Compound	Symmetry	Case	Method	Remark	Formation enthalpy [eV]
MoRuRhCo intermetallic	Pm	V_Mo× (site 2 of 2), 32-site supercell, all Δμ = 0 relative to the elemental phases	vdW-DF2	doubtful: it includes the strain energy of another functional's geometry	1.46
cesium strontium manganese bromide Cs2SrMnBr6	P-3m1	Sr_i×, 30-site supercell, all Δμ = 0 relative to the elemental phases	LDA	doubtful: it includes the strain energy of another functional's geometry	-0.13
PbCdBr2I2	C2/m	V_Pb×, 36-site supercell, all Δμ = 0 relative to the elemental phases	MACE-MPA-0+D3(BJ) (machine-learned potential)	-	2.75
lutetium iron silicide LuFe2Si2	I4/mmm	V_Si×, 25-site supercell, all Δμ = 0 relative to the elemental phases	GGA-PBEsol	-	3.46
Ba3FeSn2O9	P-3m1	neutral Ba vacancy (site 1 of 2), 30-atom cell, from the pure elements	vdW-DF-cx	doubtful: it includes the strain energy of another functional's geometry	9.20
Hf4Ta2Al3C3	C2/c	neutral Hf vacancy (site 1 of 2), 24-atom cell, from the pure elements	r²SCAN	-	4.91
calcium platinum zinc phosphide Ca2Pt7ZnP3	I-4m2	V_Pt× (site 1 of 4), 26-site supercell, all Δμ = 0 relative to the elemental phases	GGA-PBEsol	-	1.59
calcium ruthenium platinum silicide CaRuPtSi2	I-4m2	Ru_Pt×, 25-site supercell, all Δμ = 0 relative to the elemental phases	r²SCAN	-	0.65
PtSeTe	P21/m	Se_Pt×, 24-site supercell, all Δμ = 0 relative to the elemental phases	GGA-PBEsol	-	1.44
Sn5Si2Ge7	R3m	neutral Ge vacancy (site 2 of 7), 42-atom cell, from the pure elements	GGA-PBEsol	doubtful: a label or description may not fit the structure that was computed	0.07
Ba2Ag4Sn3Ge	P-4m2	neutral Ge interstitial, 30-atom cell, from the pure elements	GGA-PBEsol	-	1.27
CrCu7 intermetallic	Fm-3m	Cr_Cu× (next to 12 Cu), Cu-rich case, periodic cell with 32 atoms	PET-OMat-S (machine-learned potential)	-	-0.07
tantalum nickel arsenide TaNi7As2	I4/mmm	V_Ta×, 50-site supercell, all Δμ = 0 relative to the elemental phases	r2SCAN+rVV10	-	2.06
Ge3Si2C	P3m1	V_Ge× (next to 3 Ge and 1 Si), 24-site supercell, all Δμ = 0 relative to the elemental phases	HSE06	doubtful: it includes the strain energy of another functional's geometry	1.93
Ti2SiAs3	P-4m2	V_As× (8-fold site), 48-site supercell, all Δμ = 0 relative to the elemental phases	optB88-vdW	doubtful: it includes the strain energy of another functional's geometry	0.88
Ca5SbP2	I4/mcm	Ca_i×, 32-site supercell, all Δμ = 0 relative to the elemental phases	LDA	doubtful: it includes the strain energy of another functional's geometry	1.78